Formula  Symmetry  Functional  Result
NaAlH₃BP₂O₁₀  C2/c, #15  r²SCAN with spin–orbit coupling  magnitude of the valence-band spin splitting 0.00 meV; linear spin-splitting coefficient for holes 0.00 eV Å; conduction-band spin splitting 0.00 meV; spin-splitting coefficient α for conduction electrons 0.00 eV Å
C2H4N3O4PZn  Pca21  r²SCAN with spin–orbit coupling  magnitude of the valence-band spin splitting 0.00 meV; conduction-band spin splitting 0.00 meV